Co3Al3Si4 (space group Im-3m) | DFT-r2SCAN | formation energy from the elements: -0.4 eV per atom